{"compound": "Ti3NbN4", "space_group": "Pm-3m", "method": "DFT-r2SCAN", "mass density [g/cm³]": 6.17, "E_hull (compound itself excluded from the hull) [meV atom⁻¹]": 61, "cohesion energy [eV atom⁻¹]": 6.69, "electronic DOS g(E_F) [per eV per atom]": 0.43}
{"compound": "Zr3Tc2Ga", "space_group": "P-3m1", "method": "DFT-r2SCAN", "mass density [g/cm³]": 8.29, "E_hull (compound itself excluded from the hull) [meV atom⁻¹]": 23, "electronic DOS g(E_F) [per eV per atom]": 0.41}
{"compound": "Ga₃IrY₂", "space_group": "Cm", "method": "DFT-r2SCAN", "mass density [g/cm³]": 8.13, "E_hull (compound itself excluded from the hull) [meV atom⁻¹]": 36, "cohesion energy [eV atom⁻¹]": 4.81, "electronic DOS g(E_F) [per eV per atom]": 0.56}
{"compound": "MgMn₂Sb₂", "space_group": "P3̄m1", "method": "DFT-r2SCAN", "mass density [g/cm³]": 5.21, "E_hull (compound itself excluded from the hull) [meV atom⁻¹]": 37, "cohesion energy [eV atom⁻¹]": 2.92}
{"compound": "RhZn6", "space_group": "C2/c", "method": "vdW-DF-cx", "mass density [g/cm³]": 8.59, "E_hull (compound itself excluded from the hull) [meV atom⁻¹]": 22, "electronic DOS g(E_F) [per eV per atom]": 0.39}
{"compound": "HfRhZn", "space_group": "Cmcm", "method": "r2SCAN+rVV10", "mass density [g/cm³]": 11.78, "E_hull (compound itself excluded from the hull) [meV atom⁻¹]": -28, "cohesion energy [eV atom⁻¹]": 5.47, "electronic DOS g(E_F) [per eV per atom]": 0.42}
{"compound": "Ruddlesden–Popper O₁₀Sr₄V₃", "method": "r2SCAN+U", "mass density [g/cm³]": 5.31, "E_hull (compound itself excluded from the hull) [meV atom⁻¹]": 10, "electronic DOS g(E_F) [per eV per atom]": 0.13}
{"compound": "Sr2Rh3Zn", "space_group": "R-3m", "method": "DFT-r2SCAN", "mass density [g/cm³]": 7.97, "E_hull (compound itself excluded from the hull) [meV atom⁻¹]": -2, "cohesion energy [eV atom⁻¹]": 3.91, "electronic DOS g(E_F) [per eV per atom]": 0.54}